Computed values

We ran PET-MAD-S 1.6 (machine-learned potential) on S substituting for Te (site 3 of 3) in Y8Sb3Te4 in C2/m (1 in 8) and found that its ΔE$_{sub}$ is -1.24 eV.